Calculations on a (11-20)-oriented CsCrVCl6 surface (space group P312, no. 149) (film 9.3 angstroms in thickness) with r2SCAN meta-GGA yield an ionisation energy of 5.2 eV.
With r2SCAN meta-GGA, we obtain for InGa4AsSb4 (space group R3m) a near-Fermi-level density of states (DOS, window half-width ≈ 0.4 eV) of 0.044 states/eV per atom.